DFT results

compound	symmetry	theory	bulk modulus K [GPa]
InO6Sr2Ta	P21/c	r2SCAN	161
Na2Co2(C2O4)3·2H2O	P21/c	r2SCAN+U+rVV10	34
AgMo6Se8	R-3	r2SCAN	53
Ge2OSc4	I4/mmm	r2SCAN	103
I6O18Rb2Zr	R-3	r2SCAN	26
Hf2TiAuC	P4/mmm	r2SCAN	177
O8P2SnZr	C2/m	r2SCAN	64
YAu2(SO4)4	C2/m	r2SCAN	45
O9Sr4Ta2	P63/m	r2SCAN	95
BiS6Sn3	P21/m	r2SCAN+rVV10	34
C2ScZr2	Immm	r2SCAN	142
AsSTh	P4/nmm	r2SCAN	103